PBEsol predicts that the band of the bend of OH bonded to Si (mixed with the Si-O stretch of OH bonded to Si; motion of the slab's own bonds; one mode per cell) at the reacting site before the step O-H* + Hf(MeCp)2Me(OMe) → O-Hf(MeCp)2Me* + MeOH on alpha-cristobalite SiO2 (101) surface carrying 4.9 × 10¹⁴ single silanols/cm² (in-plane cell area of 1.6 nm²) (remark: not checked against measurements; rough, from few k-points) has an infrared intensity (per cell, summed over both in-plane directions) of 130 km/mol.
r2SCAN+rVV10 gives the etch step (*Ge)(*GeH)2GeCl + HCl(g) → (*GeH)2GeCl2 + *GeH (HCl breaking the Ge-Ge back bond) on Ge(110), with one H on each top Ge atom (1.36 nm² cell) a length of the new Ge-Cl bond in the product of 2.19 Å and a length of the new Ge-H bond in the product of 1.54 Å.
harmonic transition-state theory on optB88-vdW//rev-vdW-DF2 gives the reaction Ni(CH3C(CH2)CH3)(tmeda)Cl* → Ni(tmeda)Cl* + CH3C(CH2)CH3* on Al-terminated NiAl(100) (tmeda: tetramethylethylenediamine) (remark: the same calculation in rev-vdW-DF2 missed its lab check on barriers; no saddle, as the path falls straight to the products; a reactant or product has no intact minimum) a log10 of the backward rate constant in s⁻¹ (300 °C, per site at unit coverages) of -5.5.
harmonic transition-state theory on rev-vdW-DF2 predicts that the reaction SiCl3OCH(CH3)2* → CH3CH(CH3)O* + SiCl3* on Si/Ti-terminated Ti5Si3(0001) (remark: this method missed its lab check on barriers; the program warned about an electronic state; only an estimate, as no saddle converged) has a log10 of the forward rate constant in s⁻¹ (200 °C) of 3.4, a log10 of the forward rate constant in s⁻¹ (300 °C) of 5.1, a log10 of the forward rate constant in s⁻¹ (400 °C) of 6.3, a log10 of the backward rate constant in s⁻¹ (300 °C, per site at unit coverages) of -12.3 and a log10 of the reaction probability per collision from the gas (300 °C) of 0.0.
G0W0@r2SCAN + r2SCAN relaxation energies gives Au on Hf's site in HfSiO4 in I41/amd (remark: spin-orbit coupling matters here, and is left out; less sure for a partly filled d or f shell; the host's gap may be too narrow; a doubtful quasiparticle; not converged with the cell's size; not checked against measurements) a transition level above valence band (0/-1) of 1.86 eV.
r2SCAN on HSE06 geometries gives a substitutional nickel impurity at the aluminum site in wurtzite aluminum nitride in P6_3mc, no. 186 (charge +1, spin 1, about C3v symmetry, nucleus: N with 4 Al at 1.89 to 1.90 Å, 4.76 Å from the atom with the most spin, mean of 3 alike) (remark: may be spin-contaminated) a quadrupole coupling eQVzz/h of ¹⁴N of 0.40 MHz and a net spin on the atom (in its Voronoi cell) of -0.015 electrons.
rev-vdW-DF2 gives the splitting of surface-bound NH3 into surface-bound NH2 and H on the rhodium (211) surface already carrying 1.7 ethylcyclopentadienyl ligands per square nanometer (in-plane cell area 1.78 nm²) a N-H distance in the transition state (breaking bond) of 1.40 Å, a magnitude of the transition state's imaginary frequency (rigid slab) of 1240 cm-1, a net Bader charge on the adsorbate in the transition state of -0.10 e and a zero-point correction to the forward barrier of -0.20 eV.
LAK on r2SCAN geometries predicts that an O atom (bonded to 2 Ga and 2 Zn at 1.87 to 2.26 Å) in amorphous In-Ga-Zn oxide (In:Ga:Zn = 1:3:2) (defect-free, quenched sample 6) (remark: such values missed their lab check; a learned potential made the glass) has a quadrupole coupling C_Q of ¹⁷O of 2.83 MHz.